| Formula | Symmetry | System | Theory | Result |
|---|---|---|---|---|
| PbTe | P42/mnm | on the lattice of HgTe | LDA+U+SOC | lowest optical phonon frequency at Γ (imaginary shown as negative) -56.56 1/cm |
| Ga2Al2B2Sb3P3 | C2, monoclinic | - | DFT-LDA | mh* (harmonic average over directions) 0.211 mₑ |